{"formula": "PFeNi2O6", "sg": "R3, No. 146", "xc": "MACE-MPA-0 (machine-learned potential)", "lowest zone-centre optic mode frequency (negative when imaginary) [cm^-1]": 168.8}
{"formula": "PTaC2", "sg": "P63mc", "xc": "LAK", "DOS within ~0.2 eV of E_F [states/eV per atom]": 0.582}
{"formula": "yttrium scandium indium nitride YSc2In3N6", "sg": "P3m1, No. 156", "case": "(0001)-plane biaxial strain: +2%", "xc": "HSE06 hybrid DFT", "computed electronic band gap [eV]": 2.35}
{"formula": "Ta3AlC2 MAX phase", "xc": "r2SCAN+rVV10", "remark": "doubtful: it includes the strain energy of another functional's geometry", "ΔE_f [eV per atom]": -0.67}
{"formula": "zirconium tantalum tungsten carbide ZrTa2W3C6", "sg": "Cm, No. 8", "case": "+0.8% uniaxial strain parallel to [010]", "xc": "DFT (PBE)", "maximum first-shell bond length around carbon [angstrom]": 2.353, "average transverse strain [%]": -0.243}
{"formula": "MoAl2 intermetallic", "sg": "I4_1/amd, No. 141", "case": "under an applied pressure of 4 GPa", "xc": "DFT (PBE)", "average volume per atom [Å³ per atom]": 14.8}
{"formula": "barium strontium titanium oxide BaSrTi2O6", "sg": "P4mm, No. 99", "xc": "r2SCAN meta-GGA", "CBM effective mass [m_e]": 0.63}
{"formula": "hafnium titanium nitride HfTi3N2", "sg": "Pmn2_1, No. 31", "case": "(001)-plane biaxial strain: +1.2%", "xc": "WC", "DOS within ~0.4 eV of E_F [states/eV per atom]": 0.530}
{"formula": "double perovskite Sr2CuTeO6", "case": "(001)-plane biaxial strain: +2.4%, cell clamped out of plane", "xc": "r2SCAN meta-GGA", "total magnetic moment per atom [Bohr magnetons per atom]": 0.10}
{"formula": "TiNbGe2Si2", "sg": "F222, No. 22", "case": "-1% uniaxial strain parallel to [010]", "xc": "DFT (PBEsol)", "DOS within ~0.2 eV of E_F [states/eV per atom]": 0.269, "strain energy E_s [meV/atom]": 1.486, "uniaxial stress (+ tensile, − compressive) [GPa]": -3.144}
{"formula": "lead cadmium sulfide PbCdS2", "sg": "I4/mcm, No. 140", "xc": "r2SCAN meta-GGA", "lattice parameter along the a axis [angstrom]": 7.279, "lattice parameter c [angstrom]": 6.870, "calculated density [g/cm^3]": 7.002, "mean nearest-neighbour (NN) spacing [angstrom]": 2.729, "distance from sulfur to the closest atom in its first coordination shell [angstrom]": 2.585, "maximum first-shell bond length around sulfur [angstrom]": 2.585}
{"formula": "HfZrSiTa", "sg": "Pm, No. 6", "xc": "PET-MAD-S 1.6 (machine-learned potential)", "K_0 [GPa]": 131}